DFT results

DD-r2SCANH run on FrHO in Cmc21 finished: theoretical bandgap energy = 6.27 eV
DD-RSH-CAM run on Ba2HfSe4 in I4/mmm, +1% biaxial strain parallel to (001) finished: theoretical bandgap energy = 1.37 eV
GGA-PBEsol run on Rb2GeF2Cl4 in I4/mmm finished: theoretical smallest direct gap = 2.981 eV
evGW0@PBEsol run on zinc telluride (ZnTe) in P6422 finished: theoretical bandgap energy = 1.20 eV [experimental value: ZnTe (zincblende, F-43m): band gap 2.28 eV (300 K)]
MACE-MPA-0 (machine-learned potential) run on YCuMnGe2 in I-4m2, uniaxial strain ε = -0.75% along [110] finished: lowest zone-centre optic mode frequency (negative when imaginary) = 96.29 cm⁻¹
GLLB-SC run on SrMg2PAs in P3m1 finished: orientationally averaged effective hole mass (harmonic average) = 0.378 mₑ
HISS+SOC run on K2Li4LaAcAs4 in C2/m, +0.5% biaxial strain in the (001) plane finished: theoretical smallest direct gap = 1.624 eV
r2SCAN+D3(BJ) run on Ti3Si4C7 in R3m, -2% biaxial strain parallel to (10-10) finished: cell volume per atom = 11.0 Å³/atom
HSE run on BaSr3O4 in Pm-3m, at 2 GPa finished: theoretical smallest direct gap = 3.822 eV
PET-OMat-S (machine-learned potential) run on LiNi4Sb in F-43m finished: isotropic aggregate VP = 5.026 km s⁻¹, polycrystalline transverse sound velocity = 2.510 km s⁻¹, θD^el = 356.6 K
PET-OMAD-S (machine-learned potential) run on BeZnCdS2Se in P21 finished: Voigt–Reuss–Hill shear modulus = 31.66 GPa, isotropic Young's modulus in the Voigt–Reuss–Hill (VRH) scheme = 82.70 GPa, highest zone-center phonon frequency of the computed cell = 549.3 cm⁻¹, energy relative to the composition-weighted average of Be2CdS2Se and Zn2CdS2Se in their Cmc21 forms = 2.410 meV per atom, νH = 0.306, isotropic aggregate VP = 4.952 km s⁻¹
M08-SO run on CsKS in P42/mmc finished: theoretical smallest direct gap = 3.865 eV